First-principles data

r2SCAN meta-GGA predicts that PdYCa [#107] has a principal EFG component V_zz at the Pd site of 0.48 ×10²¹ V/m², an EFG asymmetry parameter η at the Pd site of 0.00, an absolute value of the nuclear quadrupole coupling constant of palladium of 7.58 MHz and a highest-frequency Pd NQR line of 2.28 MHz.

r2SCAN+U gives CrEuF5 [#14] a principal EFG component V_zz at the Cr site of 0.25 ×10²¹ V/m², an EFG asymmetry parameter η at the Cr site of 0.48, an absolute value of the nuclear quadrupole coupling constant of chromium of 0.890 MHz and a highest-frequency Cr NQR line of 0.462 MHz.

r2SCAN meta-GGA predicts that Fe2Er3Ge3 [#63] has a principal EFG component V_zz at the Fe site of 4.22 ×10²¹ V/m² and an EFG asymmetry parameter η at the Fe site of 0.42.

r2SCAN meta-GGA predicts that MgNi4Cu [F-43m] has a principal EFG component V_zz at the Mg site of 0.00 ×10²¹ V/m², a principal EFG component V_zz at the Ni site of 0.24 ×10²¹ V/m², an EFG asymmetry parameter η at the Ni site of 0.00, an absolute value of the nuclear quadrupole coupling constant of nickel of 0.938 MHz, a highest-frequency Ni NQR line of 0.469 MHz and a principal EFG component V_zz at the Cu site of 0.00 ×10²¹ V/m².

r2SCAN meta-GGA predicts that Mn3Sb2 [R-3m] has a principal EFG component V_zz at the Mn site of -4.12 ×10²¹ V/m², an EFG asymmetry parameter η at the Mn site of 0.10, an absolute value of the nuclear quadrupole coupling constant of manganese of 32.9 MHz and a highest-frequency Mn NQR line of 9.85 MHz.

r2SCAN+rVV10 gives ZrSiTe [#129] a principal EFG component V_zz at the Te site of -1.20 ×10²¹ V/m² and an EFG asymmetry parameter η at the Te site of 0.00.

r2SCAN meta-GGA predicts that Zn6Sb [P4/mmm] has a principal EFG component V_zz at the Sb site of 15.0 ×10²¹ V/m², an EFG asymmetry parameter η at the Sb site of 0.00, an absolute value of the nuclear quadrupole coupling constant of antimony of 197 MHz and a highest-frequency Sb NQR line of 59.0 MHz.

r2SCAN meta-GGA predicts that ReNb3Ta4 [#123] has a principal EFG component V_zz at the Re site of -12.6 ×10²¹ V/m², an EFG asymmetry parameter η at the Re site of 0.00, an absolute value of the nuclear quadrupole coupling constant of rhenium of 590 MHz and a highest-frequency Re NQR line of 177 MHz.

r2SCAN meta-GGA predicts that Y4Ta2In3C3 [C2/c] has a principal EFG component V_zz at the Ta site of 19.1 ×10²¹ V/m², an EFG asymmetry parameter η at the Ta site of 0.22, an absolute value of the nuclear quadrupole coupling constant of tantalum of 1467 MHz and a highest-frequency Ta NQR line of 313 MHz.

r2SCAN meta-GGA predicts that Ta2NdCsO7 [#123] has a principal EFG component V_zz at the Cs site of 2.05 ×10²¹ V/m², an EFG asymmetry parameter η at the Cs site of 0.00, an absolute value of the nuclear quadrupole coupling constant of cesium of 0.170 MHz, a highest-frequency Cs NQR line of 0.036 MHz, a principal EFG component V_zz at the Ta site of -17.0 ×10²¹ V/m² and an EFG asymmetry parameter η at the Ta site of 0.00.

r2SCAN+rVV10 predicts that Y3AsTe2 [#71] has a principal EFG component V_zz at the As site of 5.91 ×10²¹ V/m², an EFG asymmetry parameter η at the As site of 0.13, an absolute value of the nuclear quadrupole coupling constant of arsenic of 44.4 MHz, a highest-frequency As NQR line of 22.3 MHz, a principal EFG component V_zz at the Te site of -4.69 ×10²¹ V/m² and an EFG asymmetry parameter η at the Te site of 0.95.

r2SCAN+rVV10 gives Fr2Cu2Cl5 [Imma] a principal EFG component V_zz at the Fr site of -5.02 ×10²¹ V/m² and an EFG asymmetry parameter η at the Fr site of 0.72.

r2SCAN meta-GGA predicts that AlZr5 [#65] has a principal EFG component V_zz at the Al site of 0.72 ×10²¹ V/m², an EFG asymmetry parameter η at the Al site of 0.20, an absolute value of the nuclear quadrupole coupling constant of aluminum of 2.54 MHz and a highest-frequency Al NQR line of 0.755 MHz.

r2SCAN meta-GGA gives Zr4GeC2 [#63] a principal EFG component V_zz at the Ge site of 1.81 ×10²¹ V/m², an EFG asymmetry parameter η at the Ge site of 0.32, an absolute value of the nuclear quadrupole coupling constant of germanium of 8.59 MHz, a highest-frequency Ge NQR line of 1.42 MHz, a principal EFG component V_zz at the C site of -0.56 ×10²¹ V/m² and an EFG asymmetry parameter η at the C site of 0.22.

r2SCAN+rVV10 gives Rb2NaZn2H5C4O14 [P21/c] a principal EFG component V_zz at the Rb site of -4.05 ×10²¹ V/m², an EFG asymmetry parameter η at the Rb site of 0.87, an absolute value of the nuclear quadrupole coupling constant of rubidium of 13.1 MHz, a highest-frequency Rb NQR line of 7.30 MHz, a principal EFG component V_zz at the Na site of 1.82 ×10²¹ V/m² and an EFG asymmetry parameter η at the Na site of 0.41.

r2SCAN meta-GGA predicts that ScYAs [#139] has a principal EFG component V_zz at the Y site of -3.69 ×10²¹ V/m², an EFG asymmetry parameter η at the Y site of 0.00, a principal EFG component V_zz at the Sc site of -2.33 ×10²¹ V/m², an EFG asymmetry parameter η at the Sc site of 0.57, an absolute value of the nuclear quadrupole coupling constant of scandium of 12.4 MHz and a highest-frequency Sc NQR line of 2.56 MHz.